Calculated properties

[PET-OMat-S (machine-learned potential)] Zr3Ag3Au2 (Pmm2): E_f = -0.14 eV atom⁻¹
[DFT-LDA] GeSe2 (P63/mmc, #194) (remark: doubtful: it includes the strain energy of another functional's geometry): E_f = 0.03 eV atom⁻¹ [experimental value: GeSe2 (phase not stated): formation enthalpy = -90 kJ/mol (298 K)]
[DFT (PBE)] Co2Ge2SiTi3 (Cmcm, #63): E_f = -0.59 eV atom⁻¹
[DFT (PBE)] Sr2NCl (R-3m): E_f = -1.42 eV atom⁻¹